DFT results

Pd₂NiCuTe₂ [P-4m2]
functional: r2SCAN meta-GGA
D_calc: 9.46 g/cm3
cohesive energy (E_coh): 3.69 eV per atom
Fermi-level density of states: 0.52 per eV per atom

L12 Rh₃Ta [Pm-3m]
functional: r2SCAN meta-GGA
D_calc: 14.10 g/cm3
cohesive energy (E_coh): 6.72 eV per atom
Fermi-level density of states: 0.47 per eV per atom

Ba2CaWO6 [I4/m]
functional: r2SCAN meta-GGA
D_calc: 6.66 g/cm3
decomposition energy (negative if stable): -69 meV/atom
cohesive energy (E_coh): 6.19 eV per atom

Cr₃O₄ [P-1]
functional: r2SCAN+U
D_calc: 4.81 g/cm3
decomposition energy (negative if stable): 108 meV/atom